First-principles data

Crystal; Symmetry; Case; Method; Remark; Substitution energy [eV]
TaV2Si6; #21; Nb atom occupying a Ta lattice site (Nb_Ta), 1 in 4; HSE06 hybrid DFT; -; -0.24
Ba2ZnO3; #15; Si atom occupying an O lattice site (Si_O) (site 1 of 4), 1 in 12; GAM; doubtful: it includes the strain energy of another functional's geometry; 5.42